Q: What does PBEsol give for ZnTi4In5 [P4/mmm] (remark: without LO-TO splitting)?
A: The maximum zone-center phonon frequency (no LO-TO splitting) is 235 1/cm.

Task: estimate the PET-OMat-S (machine-learned potential) result for Y2Zn2Cu [C2/m] (remark: without LO-TO splitting).
Answer: maximum zone-center phonon frequency (no LO-TO splitting) 196 1/cm